r²SCAN+rVV10 run on a free-standing (-101) film of 8 cation layers cut from monoclinic (P21/c) HfO2, with 3 × (O replaced by 2 F) on each face per 35 Å² cell (remark: not checked against measurements) finished: avg. bond length of surface F (bound to 1 cation) = 1.89 Å, average partial charge (Bader) on surface F attached to 1 cation = -0.67 e, average bond length of 2-fold coordinated surface F = 2.12 Å, average Bader charge of 2-fold coordinated surface F = -0.74 e, average bond length of 3-fold coordinated surface O = 2.06 Å, average Bader charge of 3-fold coordinated surface O = -1.27 e